First-principles data

formula	space group	case	method	remark	result
Zn4SeTe2S	Cm	+1.6% uniaxial strain along [001]	SG4	-	hole mass (harmonic mean over directions) 0.252 m_e; energy relative to the unstrained cell 1.220 meV/atom; uniaxial stress, positive in tension 1.095 GPa
MgPb3S4	C2/m	+1% biaxial strain in the (001) plane	AK13	-	hole mass (harmonic mean over directions) 0.345 m_e
Li2Ga2O3Te	C2	-	DFT (PBEsol)	doubtful	hole mass (harmonic mean over directions) 1.375 m_e
AgAu₃Bi₄O₈	R-3m, #166	-	r2SCAN meta-GGA	-	hole mass (harmonic mean over directions) 1.065 m_e